First-principles data

- rhombohedral AlIrF₆ [R3̄]: DFT (PBEsol) (remark: doubtful: two programs disagree under PBEsol) thermal expansion coefficient along the c axis at 300 K 7.294 10⁻⁶/K